DFT results

## 6R-CaSi2 in R-3m, No. 166, p-type conduction
r2SCAN with spin–orbit coupling results
remark: The undoped crystal's own electrons and holes change the coefficient by 10 μV/K or more up to 10²¹ per cm³ at 300 K, up to 10²¹ at 600 K and up to 10²¹ at 900 K, and the second set's often at heavier doping and lower temperature too. Those values, of which some even have their sign reversed, hang on the overlap, and on giving electrons and holes the same relaxation time. r2SCAN can close a real gap. HSE06 gives these bands no gap
thermoelectric power at 600 K and a carrier density of 1e+18 cm⁻³: -20 uV/K
thermoelectric power at 600 K and a carrier density of 1e+19 cm⁻³: -20 uV/K
thermoelectric power at 600 K and a carrier density of 1e+20 cm⁻³: -21 uV/K
thermoelectric power at 600 K and a carrier density of 1e+21 cm⁻³: -20 uV/K

## Al4 Mg1 O7 in C2/c, No. 15
HSE06 results
ion-clamped dielectric constant: 2.63
refr. index: 1.62
Δn: 0.027
sub-bandgap reflectance: 0.056
optical polarizability: 11.4 Å³ per formula unit
measured: Al4 Mg1 O7 (spinel, Fd-3m): refractive index = 1.724 (at 589 nm, synthetic, alumina-rich)

## Co3 F4 O2 in P21/c, No. 14
r2SCAN+U results
F_vib(50 K): 58 meV/atom
F_vib(100 K): 57 meV/atom
F_vib(200 K): 48 meV/atom
F_vib(298 K): 31 meV/atom
F_vib(600 K): -60 meV/atom
F_vib(1000 K): -237 meV/atom

## YVO4 in I41/amd, holes
PBEsol on HSE06 bands results
remark: At their thermal speed the carriers would travel less than 0.5 nm between collisions, so transport in bands, which the calculation assumes, doesn't hold
conductivity effective mass along a at 300 K: 3.2 m_0
transport effective mass in the c direction at 300 K: 7.1 m_0